First-principles data

PET-MAD-S 1.6 (machine-learned potential) gives InGaNAs (space group R3m) an enthalpy of formation of 0.10 eV/atom.
GFN1-xTB (tight binding) gives B3AlN2As2 (space group P3m1, trigonal) a N(E) within ~0.2 eV of EF of 0.052 states/eV per atom.